Calculated properties

compound & system & theory & remark & result \\
\hline
bare ruthenium(0001) & reaction Hf(NMe2)4 → C8H23HfN4* + H* (by C-H scission; Hf(NMe2)4 = tetrakis(dimethylamido)hafnium) at a full inhibitor layer of butyl(dimethylamino)dimethylsilane (bound by SiMe2(nBu)(NMe2) → SiC8H20N* + ½ H2; 1.9 per nm²), less one molecule per cell,, A = 1.57 nm² per cell & optB88-vdW//r2SCAN+rVV10 & not checked against measurements; a higher saddle may lie on the way; an unconfirmed saddle; the inhibitors move aside, over an unknown barrier & E$_{TS}$ relative to the separated reactants -1.62 eV; E$_{TS}$ − E$_{IS}$, with the adsorbed state as initial state (IS) 0.37 eV; E$_{TS}$(inhibited) − E$_{TS}$(uninhibited), each at its best site 1.11 eV \\
clean TiN(100) & reaction Ru(cymene)(chd) → Ru(cymene)* + chd* (Ru(cymene)(chd) = (1,3-cyclohexadiene)(p-cymene)ruthenium) at a full inhibitor layer of acetylacetone (enol) (bound by Hacac → C5H7O2* + ½ H2; 3.4 per nm²), less one molecule per cell,, A = 1.78 nm² per cell & rev-vdW-DF2//r2SCAN+rVV10 & not checked against measurements; from a constrained structure, not a true saddle & E$_{TS}$ relative to the separated reactants 4.64 eV \\
bare tungsten(110) & reaction [C4H11O3Si]H* + Hf(NMe2)4 → [C4H11O3Si]Hf(NMe2)3* + HNMe2 (Hf(NMe2)4 = tetrakis(dimethylamido)hafnium) at a full inhibitor layer of butyltrihydroxysilane (bound by Si(nBu)(OH)3 → SiC4H11O3* + ½ H2; 5.4 per nm²), A = 1.48 nm² per cell & optB88-vdW//r2SCAN+rVV10 & not checked against measurements; from a constrained structure, not a true saddle & E$_{TS}$ relative to the separated reactants 3.10 eV; E$_{TS}$ − E$_{IS}$, with the adsorbed state as initial state (IS) 3.87 eV \\
hydroxylated monoclinic ZrO2(-111), with 4.5 bridging OH per nm² & reaction [C2H3O2]* + HfCl4 → Cl* + [C2H3O2]HfCl3* at a full inhibitor layer of acetic acid (bound by AcOH + OH* → C2H3O2* + H2O; 4.5 per nm²), less one molecule per cell,, 1.33 nm² cell & rev-vdW-DF2//r2SCAN+rVV10 & not checked against measurements; a higher saddle may lie on the way; an unconfirmed saddle & E$_{TS}$ relative to the separated reactants -1.58 eV; E$_{TS}$ − E$_{IS}$, with the adsorbed state as initial state (IS) 0.27 eV \\
amorphous SiO$_2$ with 4.1×10¹⁴ OH/cm² & reaction O-H* + Cu(dmap)2 → O-Cu(dmap)* + Hdmap (Cu(dmap)2 = bis(1-dimethylamino-2-propoxo)copper) at a full inhibitor layer of (dimethylamino)trimethylsilane (bound by SiMe3(NMe2) + H* → SiC3H9* + C2H7N; 2.8 per nm²), less one molecule per cell,, A = 1.45 nm² per cell & rev-vdW-DF2//r2SCAN+rVV10 & not checked against measurements; an unconfirmed saddle; one patch of a glass that a learned potential made; the slab has a lower form & E$_{TS}$ relative to the separated reactants 0.08 eV; E$_{TS}$ − E$_{IS}$, with the adsorbed state as initial state (IS) 1.05 eV \\
amorphous HfO$_2$ with 6.7×10¹⁴ OH/cm² & reaction O-[C6H12BO2]* + Hf(NMe2)4 → O-Hf(NMe2)3* + [C6H12BO2]NMe2 (Hf(NMe2)4 = tetrakis(dimethylamido)hafnium) at a full inhibitor layer of pinacolborane (bound by HBpin + H* → BC6H12O2* + H2; 3.3 per nm²), less one molecule per cell,, A = 1.19 nm² per cell & optB88-vdW//r2SCAN+rVV10 & not checked against measurements; from a constrained structure, not a true saddle; one patch of a glass that a learned potential made; the true top may be higher & E$_{TS}$ relative to the separated reactants 0.20 eV; E$_{TS}$ − E$_{IS}$, with the adsorbed state as initial state (IS) 1.50 eV \\
wurtzite CoO(0001) with 5.7 bridging OH per nm² (a model of cobalt's native oxide) & reaction MoO2Cl2 → MoO2Cl* + Cl* at a full inhibitor layer of butylphosphonic acid (bound by BuPO3H2 → PC4H10O3* + H*; 2.8 per nm²), less one molecule per cell,, 1.40 nm² cell & HSE06-D3(BJ)//r2SCAN+rVV10 & not checked against measurements; the inhibitors move aside, over an unknown barrier & E$_{TS}$ relative to the separated reactants -2.44 eV; E$_{TS}$(inhibited) − E$_{TS}$(uninhibited), each at its best site 0.13 eV; reaction energy from the separated reactants to the adsorbed products -2.52 eV \\
bare copper(111) & reaction Al(iBu)3 → Al(iBu)2* + iBu* (Al(iBu)3 = triisobutylaluminium) at a full inhibitor layer of aniline (bound by aniline → C6H6N* + ½ H2; 5.4 per nm²), less one molecule per cell,, A = 1.48 nm² per cell & optB88-vdW//r2SCAN+rVV10 & not checked against measurements; a surface atom is drawn up, over an unknown barrier; from a constrained structure, not a true saddle & E$_{TS}$ relative to the separated reactants 1.29 eV; E$_{TS}$ − E$_{IS}$, with the adsorbed state as initial state (IS) 2.25 eV; E$_{TS}$(inhibited) − E$_{TS}$(uninhibited), each at its best site 2.61 eV \\